{"compound": "ordered Hg0.25Zn0.75Te", "space_group": "I-42m, tetragonal", "method": "r2SCAN", "formation enthalpy [eV/atom]": -0.47}
{"compound": "Rb3Ga2AlTe6", "space_group": "C2/c", "method": "r²SCAN+rVV10", "formation enthalpy [eV/atom]": -0.85}
{"compound": "ordered Ga0.5Al0.5N", "space_group": "P-4m2, tetragonal", "method": "HSE06", "formation enthalpy [eV/atom]": -1.01}
{"compound": "sodium bismuth sulfide (NaBiS2)", "space_group": "I4_1/amd, tetragonal", "method": "r2SCAN", "formation enthalpy [eV/atom]": -0.86}
{"compound": "Sr7Ag24LiF48", "space_group": "Cmm2, orthorhombic", "method": "r2SCAN", "formation enthalpy [eV/atom]": -2.02}
{"compound": "In2Rh", "space_group": "Cmcm, orthorhombic", "method": "r2SCAN", "formation enthalpy [eV/atom]": -0.37}
{"compound": "YErHoDyO6", "space_group": "Ibca, orthorhombic", "method": "r2SCAN", "formation enthalpy [eV/atom]": -3.92}
{"compound": "Zr8PtP4Se8", "space_group": "R-3m, rhombohedral", "method": "r2SCAN", "formation enthalpy [eV/atom]": -1.45}
{"compound": "Al7LiO2N6", "space_group": "Pbam, orthorhombic", "method": "r2SCAN", "formation enthalpy [eV/atom]": -1.96}
{"compound": "thallium bismuth sulfide (TlBiS2)", "space_group": "R-3m, rhombohedral", "method": "r²SCAN+rVV10", "formation enthalpy [eV/atom]": -0.50}
{"compound": "ordered In0.5Al1.5O3", "space_group": "R3, rhombohedral", "method": "r2SCAN", "formation enthalpy [eV/atom]": -2.88}
{"compound": "Al2O3", "space_group": "C2/c", "method": "r2SCAN", "formation enthalpy [eV/atom]": -3.27, "lab value": "Al2O3 (α, R-3c): formation enthalpy -1669.8 kJ/mol (298 K)"}
{"compound": "strontium ferrate(VI) (SrFeO4)", "space_group": "Pnma, orthorhombic", "method": "r2SCAN", "formation enthalpy [eV/atom]": -1.85}
{"compound": "Ta2TiCa2RbCsO10", "space_group": "P2_1, monoclinic", "method": "r2SCAN", "formation enthalpy [eV/atom]": -3.09}
{"compound": "Al12Mo12O35N", "space_group": "Cm", "method": "r²SCAN+U", "formation enthalpy [eV/atom]": -2.50}
{"compound": "Au2Ca4Se3", "space_group": "P-3m1, trigonal", "method": "r2SCAN", "formation enthalpy [eV/atom]": -1.73}